At the r²SCAN level, ZrPtAl5 [P4/mmm] shows an orbital-resolved DOS at EF for Zr 4d (eV⁻¹ per Zr atom) of 0.67, an orbital-resolved DOS at EF for Pt 5d (eV⁻¹ per Pt atom) of 0.12 and an orbital-resolved DOS at EF for Al 3p (eV⁻¹ per Al atom) of 0.19.
At the r²SCAN level, SrAg4Bi2 [R-3m, no. 166] shows an orbital-resolved DOS at EF for Sr 4d (eV⁻¹ per Sr atom) of 0.26, an orbital-resolved DOS at EF for Ag 4d (eV⁻¹ per Ag atom) of 0.017, an orbital-resolved DOS at EF for Bi 6s (eV⁻¹ per Bi atom) of 0.007 and an orbital-resolved DOS at EF for Bi 6p (eV⁻¹ per Bi atom) of 0.18.
At the r²SCAN level, Cr3NiRh4 [I4/mmm, no. 139] shows an orbital-resolved DOS at EF for Cr 3d (eV⁻¹ per Cr atom) of 0.91, an orbital-resolved DOS at EF for Ni 3d (eV⁻¹ per Ni atom) of 1.58 and an orbital-resolved DOS at EF for Rh 4d (eV⁻¹ per Rh atom) of 0.89.
According to r²SCAN, BaPdZnSi2 [I-4m2, no. 119] has an orbital-resolved DOS at EF for Ba 5d (eV⁻¹ per Ba atom) of 0.42, an orbital-resolved DOS at EF for Pd 4d (eV⁻¹ per Pd atom) of 0.27, an orbital-resolved DOS at EF for Zn 3d (eV⁻¹ per Zn atom) of 0.015 and an orbital-resolved DOS at EF for Si 3p (eV⁻¹ per Si atom) of 0.44.
According to r²SCAN, HfTiAu4 [P4/mmm, no. 123] has an orbital-resolved DOS at EF for Hf 5d (eV⁻¹ per Hf atom) of 0.88, an orbital-resolved DOS at EF for Ti 3d (eV⁻¹ per Ti atom) of 1.05 and an orbital-resolved DOS at EF for Au 5d (eV⁻¹ per Au atom) of 0.060.
According to r²SCAN, CaIrPtGe2 [P4/nmm, no. 129] has an orbital-resolved DOS at EF for Ca 3d (eV⁻¹ per Ca atom) of 0.31, an orbital-resolved DOS at EF for Ir 5d (eV⁻¹ per Ir atom) of 0.27, an orbital-resolved DOS at EF for Pt 5d (eV⁻¹ per Pt atom) of 0.29, an orbital-resolved DOS at EF for Ge 4s (eV⁻¹ per Ge atom) of 0.058 and an orbital-resolved DOS at EF for Ge 4p (eV⁻¹ per Ge atom) of 0.32.
At the r²SCAN level, Hf3Co2Au [P4/mmm, no. 123] shows an orbital-resolved DOS at EF for Hf 5d (eV⁻¹ per Hf atom) of 0.85, an orbital-resolved DOS at EF for Co 3d (eV⁻¹ per Co atom) of 0.24 and an orbital-resolved DOS at EF for Au 5d (eV⁻¹ per Au atom) of 0.16.
According to r²SCAN, BaRu2Si2 [I4/mmm, no. 139] has an orbital-resolved DOS at EF for Ba 5d (eV⁻¹ per Ba atom) of 0.31, an orbital-resolved DOS at EF for Ru 4d (eV⁻¹ per Ru atom) of 0.41 and an orbital-resolved DOS at EF for Si 3p (eV⁻¹ per Si atom) of 0.19.
According to r²SCAN, Zr4AgZn [P4/mmm, no. 123] has an orbital-resolved DOS at EF for Zr 4d (eV⁻¹ per Zr atom) of 0.86, an orbital-resolved DOS at EF for Ag 4d (eV⁻¹ per Ag atom) of 0.044 and an orbital-resolved DOS at EF for Zn 3d (eV⁻¹ per Zn atom) of 0.016.
According to r²SCAN, Ca2Cu2Sn3 [C2/m, no. 12] has an orbital-resolved DOS at EF for Ca 3d (eV⁻¹ per Ca atom) of 0.49, an orbital-resolved DOS at EF for Cu 3d (eV⁻¹ per Cu atom) of 0.11, an orbital-resolved DOS at EF for Sn 5s (eV⁻¹ per Sn atom) of 0.077 and an orbital-resolved DOS at EF for Sn 5p (eV⁻¹ per Sn atom) of 0.45.
According to r²SCAN, Y2InAl2 [Cmmm] has an orbital-resolved DOS at EF for Y 4d (eV⁻¹ per Y atom) of 0.84, an orbital-resolved DOS at EF for In 5s (eV⁻¹ per In atom) of 0.014, an orbital-resolved DOS at EF for In 5p (eV⁻¹ per In atom) of 0.37 and an orbital-resolved DOS at EF for Al 3p (eV⁻¹ per Al atom) of 0.21.
According to r²SCAN, YPt2O4 [I41/a] has an orbital-resolved DOS at EF for Y 4d (eV⁻¹ per Y atom) of 0.031, an orbital-resolved DOS at EF for Pt 5d (eV⁻¹ per Pt atom) of 0.58 and an orbital-resolved DOS at EF for O 2p (eV⁻¹ per O atom) of 0.15.
At the r²SCAN level, Sc6In2N [Fm-3m] shows an orbital-resolved DOS at EF for Sc 3d (eV⁻¹ per Sc atom) of 1.05, an orbital-resolved DOS at EF for In 5s (eV⁻¹ per In atom) of 0.006, an orbital-resolved DOS at EF for In 5p (eV⁻¹ per In atom) of 0.18 and an orbital-resolved DOS at EF for N 2p (eV⁻¹ per N atom) of 0.10.
At the r²SCAN level, Zr3Co3Ga [Cmcm, no. 63] shows an orbital-resolved DOS at EF for Zr 4d (eV⁻¹ per Zr atom) of 0.71, an orbital-resolved DOS at EF for Co 3d (eV⁻¹ per Co atom) of 0.59, an orbital-resolved DOS at EF for Ga 4s (eV⁻¹ per Ga atom) of 0.023 and an orbital-resolved DOS at EF for Ga 4p (eV⁻¹ per Ga atom) of 0.37.
At the r²SCAN level, Mn2Sb3Te [Pm, no. 6] shows an orbital-resolved DOS at EF for Mn 3d (eV⁻¹ per Mn atom) of 0.34, an orbital-resolved DOS at EF for Sb 5s (eV⁻¹ per Sb atom) of 0.042, an orbital-resolved DOS at EF for Sb 5p (eV⁻¹ per Sb atom) of 0.37, an orbital-resolved DOS at EF for Te 5s (eV⁻¹ per Te atom) of 0.018 and an orbital-resolved DOS at EF for Te 5p (eV⁻¹ per Te atom) of 0.28.
At the r²SCAN level, Ti3ZnAl2 [Cmmm, no. 65] shows an orbital-resolved DOS at EF for Ti 3d (eV⁻¹ per Ti atom) of 0.49, an orbital-resolved DOS at EF for Zn 3d (eV⁻¹ per Zn atom) of 0.014 and an orbital-resolved DOS at EF for Al 3p (eV⁻¹ per Al atom) of 0.13.
At the r²SCAN level, BaV10S16 [P-1, no. 2] shows an orbital-resolved DOS at EF for Ba 5d (eV⁻¹ per Ba atom) of 0.011, an orbital-resolved DOS at EF for V 3d (eV⁻¹ per V atom) of 0.35 and an orbital-resolved DOS at EF for S 3p (eV⁻¹ per S atom) of 0.075.
At the r²SCAN level, NiPd6Pt [P4/mmm, no. 123] shows an orbital-resolved DOS at EF for Ni 3d (eV⁻¹ per Ni atom) of 1.61, an orbital-resolved DOS at EF for Pd 4d (eV⁻¹ per Pd atom) of 1.06 and an orbital-resolved DOS at EF for Pt 5d (eV⁻¹ per Pt atom) of 1.15.
At the r²SCAN level, SrNi4Si4 [P42/nmc, no. 137] shows an orbital-resolved DOS at EF for Sr 4d (eV⁻¹ per Sr atom) of 0.29, an orbital-resolved DOS at EF for Ni 3d (eV⁻¹ per Ni atom) of 0.39 and an orbital-resolved DOS at EF for Si 3p (eV⁻¹ per Si atom) of 0.25.
According to r²SCAN, LaNiBN [P4/nmm, no. 129] has an orbital-resolved DOS at EF for La 5d (eV⁻¹ per La atom) of 0.47, an orbital-resolved DOS at EF for La 4f (eV⁻¹ per La atom) of 0.097, an orbital-resolved DOS at EF for Ni 3d (eV⁻¹ per Ni atom) of 0.59, an orbital-resolved DOS at EF for B 2p (eV⁻¹ per B atom) of 0.26 and an orbital-resolved DOS at EF for N 2p (eV⁻¹ per N atom) of 0.12.
At the r²SCAN level, W2Al [P-3m1, no. 164] shows an orbital-resolved DOS at EF for W 5d (eV⁻¹ per W atom) of 0.60 and an orbital-resolved DOS at EF for Al 3p (eV⁻¹ per Al atom) of 0.15.
At the r²SCAN level, SrPdZn2Ge [Imm2, no. 44] shows an orbital-resolved DOS at EF for Sr 4d (eV⁻¹ per Sr atom) of 0.53, an orbital-resolved DOS at EF for Pd 4d (eV⁻¹ per Pd atom) of 0.28, an orbital-resolved DOS at EF for Zn 3d (eV⁻¹ per Zn atom) of 0.011, an orbital-resolved DOS at EF for Ge 4s (eV⁻¹ per Ge atom) of 0.042 and an orbital-resolved DOS at EF for Ge 4p (eV⁻¹ per Ge atom) of 0.60.
At the r²SCAN level, Nb2Rh5Pt5 [C2/m, no. 12] shows an orbital-resolved DOS at EF for Nb 4d (eV⁻¹ per Nb atom) of 0.40, an orbital-resolved DOS at EF for Rh 4d (eV⁻¹ per Rh atom) of 1.14 and an orbital-resolved DOS at EF for Pt 5d (eV⁻¹ per Pt atom) of 0.59.
According to r²SCAN, NbCoB4 [P6/mmm] has an orbital-resolved DOS at EF for Nb 4d (eV⁻¹ per Nb atom) of 0.35, an orbital-resolved DOS at EF for Co 3d (eV⁻¹ per Co atom) of 0.59 and an orbital-resolved DOS at EF for B 2p (eV⁻¹ per B atom) of 0.080.
According to r²SCAN, ScCu5Ga7 [Imm2, no. 44] has an orbital-resolved DOS at EF for Sc 3d (eV⁻¹ per Sc atom) of 0.63, an orbital-resolved DOS at EF for Cu 3d (eV⁻¹ per Cu atom) of 0.077, an orbital-resolved DOS at EF for Ga 4s (eV⁻¹ per Ga atom) of 0.070 and an orbital-resolved DOS at EF for Ga 4p (eV⁻¹ per Ga atom) of 0.20.
At the r²SCAN level, LaPtZnGa2 [Imm2, no. 44] shows an orbital-resolved DOS at EF for La 5d (eV⁻¹ per La atom) of 0.72, an orbital-resolved DOS at EF for La 4f (eV⁻¹ per La atom) of 0.097, an orbital-resolved DOS at EF for Pt 5d (eV⁻¹ per Pt atom) of 0.25, an orbital-resolved DOS at EF for Zn 3d (eV⁻¹ per Zn atom) of 0.012, an orbital-resolved DOS at EF for Ga 4s (eV⁻¹ per Ga atom) of 0.042 and an orbital-resolved DOS at EF for Ga 4p (eV⁻¹ per Ga atom) of 0.35.
According to r²SCAN, ScHf4Se8 [R-3m] has an orbital-resolved DOS at EF for Sc 3d (eV⁻¹ per Sc atom) of 0.68, an orbital-resolved DOS at EF for Hf 5d (eV⁻¹ per Hf atom) of 0.71 and an orbital-resolved DOS at EF for Se 4p (eV⁻¹ per Se atom) of 0.086.
According to r²SCAN, Sc6Cu7Zn16 [Fm-3m, no. 225] has an orbital-resolved DOS at EF for Sc 3d (eV⁻¹ per Sc atom) of 0.91, an orbital-resolved DOS at EF for Cu 3d (eV⁻¹ per Cu atom) of 0.064 and an orbital-resolved DOS at EF for Zn 3d (eV⁻¹ per Zn atom) of 0.008.
According to r²SCAN, MgRh2Zn2Ga2 [R-3m, no. 166] has an orbital-resolved DOS at EF for Rh 4d (eV⁻¹ per Rh atom) of 0.65, an orbital-resolved DOS at EF for Zn 3d (eV⁻¹ per Zn atom) of 0.009, an orbital-resolved DOS at EF for Ga 4s (eV⁻¹ per Ga atom) of 0.061 and an orbital-resolved DOS at EF for Ga 4p (eV⁻¹ per Ga atom) of 0.55.
According to r²SCAN, CuAg2Au [P4/nmm, no. 129] has an orbital-resolved DOS at EF for Cu 3d (eV⁻¹ per Cu atom) of 0.096, an orbital-resolved DOS at EF for Ag 4d (eV⁻¹ per Ag atom) of 0.044 and an orbital-resolved DOS at EF for Au 5d (eV⁻¹ per Au atom) of 0.071.
According to r²SCAN, Ba2Au7Ga [P-4m2, no. 115] has an orbital-resolved DOS at EF for Ba 5d (eV⁻¹ per Ba atom) of 0.33, an orbital-resolved DOS at EF for Au 5d (eV⁻¹ per Au atom) of 0.071, an orbital-resolved DOS at EF for Ga 4s (eV⁻¹ per Ga atom) of 0.056 and an orbital-resolved DOS at EF for Ga 4p (eV⁻¹ per Ga atom) of 0.75.
According to r²SCAN, ScMgAg [Pnma] has an orbital-resolved DOS at EF for Sc 3d (eV⁻¹ per Sc atom) of 1.44 and an orbital-resolved DOS at EF for Ag 4d (eV⁻¹ per Ag atom) of 0.050.